Simulation summary

* hexagonal indium gallium aluminum selenide (In2GaAlSe6) (P-6m2, no. 187): DFT (PBEsol) lowest optical phonon at the zone centre (negative if imaginary) -117.5 cm⁻¹
* CrMoO6 (P21/m): rVV10 hole mass (harmonic mean over directions) 2.084 m_e
* Hf2S3Se, freestanding sheet, uniaxial strain εyy = +0.75%, y in-plane and ⊥ shortest lattice vector: DFT (PBE) ionization energy 6.01 eV
* marcasite-type ruthenium diphosphide (Pnnm, no. 58), (100) in-plane biaxial strain of -1.5%: HSE06@PBE calculated band gap 0.81 eV; vs measured: unstrained RuP2 (Pnnm): optical gap 1.0 eV (298 K, approximate, sintered sample, diffuse reflectance)
* InAl5P6 (Pmm2), on the lattice of InAl5As6: DFT (PBEsol) (remark: doubtful) electron effective mass 0.37 electron masses
* AlNb4C3 MAX phase: rSCAN density of states within about 0.4 eV of the Fermi level 0.306 states/eV per atom
* gallium(III) nitride, uniaxially strained by -1% along [0001]: GFN1-xTB (tight binding) energy relative to the unstrained cell 0.750 meV/atom, uniaxial stress, positive in tension -1.845 GPa
* orthorhombic SnTiGe2O8 (Cmmm, no. 65): DFT (PBEsol) formation energy -2.08 eV per atom
* trigonal chromium molybdenum nitride (CrMoN2) (P-3m1, no. 164), (11-20) in-plane biaxial strain of -0.75%: DFT (PBE) (remark: doubtful) volume 9.0 Å³ per atom
* trigonal AgLaOSe (P3m1, no. 156): MACE-MPA-0 (machine-learned potential) (remark: doubtful) elastic constant C11 93.62 GPa, elastic constant C12 127.4 GPa, elastic constant C13 17.07 GPa, elastic constant C33 111.0 GPa, elastic constant C44 6.61 GPa
* trigonal copper indium scandium oxide (Cu2InScO4) (P-3m1, no. 164), (11-20) in-plane biaxial strain of +1.5%: PET-OMat-S (machine-learned potential) volume 13.9 Å³ per atom
* orthorhombic Ni2GaBi intermetallic (Pmn2_1, no. 31), (001) in-plane biaxial strain of -1.6%: revPBE calculated band gap 0.00 eV
* Cd2Zn4S3Te3 (Cm), +3% biaxial strain in the (001) plane: DFT (r2SCAN) hole mass (harmonic mean over directions) 0.300 m_e, energy relative to the unstrained cell 10.60 meV/atom, mean in-plane stress, positive in tension 2.176 GPa
* trigonal LiCsSO (P3m1, no. 156), using the RbLiSO cell parameters: PBE+SOC electron effective mass 0.66 electron masses
* hafnium disulphide, freestanding sheet, ΔL/L0 = +3% along the in-plane direction orthogonal to a shortest lattice vector, other dimensions clamped: hybrid DFT (HSE06) calculated band gap 2.09 eV
* Ti3Al (P63/mmc): DFT (r2SCAN) lattice constant a 5.747 Å, lattice constant c 4.630 Å, density 4.277 g/cm³, mean distance to the nearest neighbour 2.809 Å, shortest distance from Ti to its first shell of neighbours 2.804 Å, longest distance from Ti to its first shell of neighbours 2.943 Å; vs measured: a = 5.77, c = 4.62 Å (DO19), density 4.2 g/cm³